Computed values

Task: estimate the r2SCAN result for a defect pair of a Ge substitutional and interstitial H in Si-I (charge +1, nearly C3v symmetry, atom: the defect's H, with 1 Si and 1 Ge as neighbours) (remark: the structure may be metastable in r2SCAN).
Answer: highest local vibrational mode (LVM) frequency with only this atom allowed to move 2104 1/cm, single-atom vibrational frequency along the axis of intermediate stiffness with all other atoms frozen 285 1/cm and Einstein-oscillator wavenumber ν̃_E for one atom vibrating along its axis of smallest force constant in an otherwise rigid lattice 282 1/cm

Q: What does TASK on r2SCAN geometries give for heavily doped InAs (F-43m) with 1.56% substitution of In by Si ([Si] = 2.8×10²⁰ cm⁻³) (periodic array of neutral dopants, at the undoped r2SCAN+rVV10 lattice, no spin-orbit coupling) (remark: the same calculation in HSE06 missed its lab check; the sampled k-points may miss some valleys)?
A: The optical band gap widening (undoped host, same electron concentration, jellium background) is 1.221 eV, the optical mass of the pristine host at the same free-electron density with compensating jellium is 0.255 m_0 and the unscreened plasma frequency of the undoped host with the same number of electrons in a jellium background is 1.23 eV.

Task: estimate the r2SCAN+rVV10 result for In in place of Al at the 180° domain wall on (10-10) in wurtzite AlN (the zigzag inversion boundary IDB*, charge 0, one defect per 185 Å² of wall).
Answer: distance from In to its nearest bonded neighbor at the lowest-energy domain-wall site 2.09 Å, q_Bader(In) at the most stable domain-wall site 1.56 e, shortest In bond length in the preferred domain 2.09 Å and Bader charge on In in the energetically favoured domain 1.56 e

Q: What does transition-state theory on optB88-vdW//r2SCAN+rVV10 give for the reaction O-H* + HfCp2Cl2 → O-Hf(C5H5)Cl2* + CpH (HfCp2Cl2 = dichlorobis(cyclopentadienyl)hafnium) at a full inhibitor layer of acetylacetone (enol) (bound by Hacac + OH* → C5H7O2* + H2O; 3.3 per nm²) on amorphous HfO2 surface bearing 6.7 OH groups per nm² (1.19 nm² cell, gas at 10 Pa) (remark: not checked against measurements; from a constrained structure, not a true saddle; one patch of a glass that a learned potential made; with estimated vibrations)?
A: The log10(k/s⁻¹) from the adsorbed state at 250 °C is -27.1.

Task: estimate the r2SCAN-D4//PBE0-D3(BJ) result for the gas-phase reaction Ir(acac)(CO)2 → Ir(acac)(CO) + CO (acac: acetylacetonate) (remark: not checked against measurements).
Answer: ΔH_rxn at 298 K 311.4 kJ mol⁻¹

Q: What does r2SCAN with semicore states give for an O atom (bonded to 4 Zn at 1.91 to 2.01 Å) in a-In–Ga–Zn–O with cation ratio In:Ga:Zn = 1:1:2 (defect-free, quenched sample 1) (remark: such values missed their lab check; a learned potential made the glass; the sign means little, as η is near 1)?
A: The oxygen-17 quadrupolar coupling C_Q is -0.60 MHz.

Task: estimate the rev-vdW-DF2 result for solid C8H18Ge2 (SMILES [CH3][Ge]([CH3])([CH3])[C]#[C][Ge]([CH3])([CH3])[CH3]) (molecular crystal, space group P21/c, 2 formula units per primitive cell, hypothetical packing copied from the Si analogue) (remark: this method missed its lab check on differences between like compounds).
Answer: zero-point energy contribution to the sublimation enthalpy -5.1 kJ mol⁻¹

Q: What does r2SCAN+rVV10 give for a shorted capacitor of tetragonal (P4mm) BaTiO3 (001) between Pt(001) electrodes (13 cation planes thick, ending in BaO, fcc Pt strained to fit the film, abrupt single-domain model, planes counted from the interface that the polarization points away from) (remark: not checked against measurements)?
A: The N(EF) in cation plane 7 is 7.9e-07 per eV per cation, the N(EF) in cation plane 8 is 3.8e-05 per eV per cation, the N(EF) in cation plane 9 is 1.5e-06 per eV per cation, the N(EF) in cation plane 10 is 0.00039 per eV per cation, the N(EF) in cation plane 11 is 0.00013 per eV per cation and the N(EF) in cation plane 12 is 0.0065 per eV per cation.

Q: What does r2SCAN ΔSCF on r2SCAN+rVV10 geometries give for a Si atom (bonded to 2 H, and to 2 Ru of the surface) of intact adsorbed SiH2 on bare (110) face of RuAl (coverage 1.00 per nm²) (remark: its lab check passed, but had no case like this; at best metastable, as a reacted form is lower)?
A: The BE(Si 2p3/2) relative to the Fermi edge with single-line experimental calibration is 98.69 eV.

Q: What does scalar-relativistic MP2 give for the isolated neutral N–Pb diatomic system (lowest electronic state found, head-on collision, by centre-of-mass energy) (remark: not checked against measurements; lacks spin-orbit coupling, which matters here)?
A: The classical turning point at 1 eV is 1.576 Å, the classical turning point at 3 eV is 1.501 Å, the classical turning point at 10 eV is 1.356 Å, the classical turning point at 30 eV is 1.171 Å, the classical turning point at 100 eV is 0.927 Å and the classical turning point at 300 eV is 0.702 Å.

Task: estimate the binary-encounter-Bethe (BEB) theory on Hartree-Fock orbitals with an ωB97M-V threshold result for gaseous Bi(vinyl) (name: vinylbismuth) (remark: not checked against measurements).
Answer: total electron-impact ionization cross section Q_ion(50 eV) 10.1 Å², total electron-impact ionization cross section Q_ion(70 eV) 10.0 Å², total electron-impact ionization cross section Q_ion(100 eV) 9.26 Å², total electron-impact ionization cross section Q_ion(200 eV) 6.85 Å², total electron-impact ionization cross section Q_ion(500 eV) 3.82 Å² and total electron-impact ionization cross section Q_ion(1000 eV) 2.27 Å²

Q: What does B2GP-PLYP-D3(BJ)//ωB97X-D3(BJ) give for the gas-phase dissociative ionization e⁻ + Hf(MeCp)2Me(OMe) → Hf(MeCp)Me(OMe)⁺ + MeCp + 2 e⁻ (remark: not checked against measurements)?
A: The thermochemical threshold Eth(0 K) is 9.95 eV.

Q: What does ωB97X-D3(BJ) give for gaseous AsCl2(OtBu)⁻ (doublet, anion of: (tert-butoxy)dichloroarsine)?
A: The Hirshfeld charge of the arsenic atom is 0.21 e, the Hirshfeld charge per Cl atom is -0.46 e, the OtBu Hirshfeld charge is -0.30 e, the net Hirshfeld spin population at the As site is 0.77, the spin population (Hirshfeld) of each chlorine atom is 0.06 and the Hirshfeld spin on the OC(CH3)3 fragment is 0.11.

Task: estimate the PBEsol ΔSCF on r2SCAN+rVV10 geometries result for a Ru atom (bonded to 4 C, and to 4 Mo of the surface) of intact adsorbed RuCp2 on clean Mo(110) (coverage 0.89 per nm²) (remark: its lab check passed, but had no case like this; partly dissociated, with a bond stretched by over 18%; its calibration, in a metal, may not carry over; less sure for a transition metal in a compound).
Answer: BE(Ru 3d5/2) relative to the Fermi edge with single-line experimental calibration 279.49 eV

Task: estimate the HSE06+rVV10 on r2SCAN+rVV10 geometries result for one Mg atom on free-standing monolayer 1H-WSe2 with one Se vacancy in the upper face (where it lands from above, in a periodic sheet of 80 atoms).
Answer: E_HOMO vs. vacuum level on the side with the atom -4.96 eV and E_LUMO vs. vacuum level on the side with the atom -3.69 eV

Q: What does r2SCAN give for an O atom (bonded to 2 In, 1 Ga and 1 Zn; 3.25 Å from the defect) at interstitial H (charge +1; as a hydroxyl; nearest metals Ga at 2.4 Å, In at 2.6 Å, In at 2.6 Å, In at 2.9 Å and Ga at 3.2 Å) in a-In–Ga–Zn–O with cation ratio In:Ga:Zn = 4:1:1 (remark: such values missed their lab check; a learned potential made the glass)?
A: The oxygen-17 quadrupolar coupling C_Q is -2.10 MHz and the quadrupolar asymmetry parameter ηQ is 0.56.